Computed values

compound  space group  theory  formation energy [eV/atom]  experiment
Sc2Ni2Tl intermetallic  P4/mbm  r2SCAN  -0.43  -
Cd2ZnTe2Se  P3m1  r2SCAN+rVV10  -0.58  -
CaF2-type Ga2Pt  -  r2SCAN  -0.63  -
bismuth oxide (Bi2O3)  Pccn  HSE06  -1.11  Bi2O3 (monoclinic, P21/c): formation enthalpy -574 kJ/mol (298 K)
ErTeI  Pmmn  r2SCAN+rVV10  -1.62  -
erbium iridium silicide (Er2Ir3Si)  R-3m  r2SCAN  -1.08  -
thallium tin selenide (TlSnSe3)  P-1  r2SCAN+rVV10  -0.39  -
AgMgGaTe3  Cc  HSE06  -0.60  -
NiGeSb  P2_1/c  r2SCAN+rVV10  -0.16  -
AgMg2AlSe4  I-42m  HSE06  -1.10  -
barium lutetium oxide (Ba3Lu4O9)  R3  r2SCAN+rVV10  -3.55  -
Cu7Al intermetallic  Fm-3m  r2SCAN  -0.09  -
calcium nickel phosphide (Ca2Ni7P4)  Pmn2_1  r2SCAN  -0.79  -
Na2Zn2Al  Immm  r2SCAN  -0.01  -
nickel iridium silicide (NiIrSi)  Pnma  r2SCAN  -0.55  -
lithium praseodymium sulfide (Li3PrS3)  R-3  r2SCAN  -1.79  -
La2Al3Sn  Pmm2  r2SCAN  -0.63  -
Zn2SnGeP4  I-4  r2SCAN  -0.28  -
Ni2CuSn intermetallic  Fm-3m  r2SCAN  -0.10  -
Cs2TeO4  Pnma  r2SCANh  -1.51  -
SrGeTeO6  P312  HSE06  -1.84  -
neodymium iridium oxide (Nd5Ir2O12)  C2/m  r2SCAN  -2.78  -
antiperovskite Ca3BiN  Pm-3m  r2SCAN  -1.22  -
strontium zinc oxide (SrZn7O8)  P3m1  HSE06  -1.64  -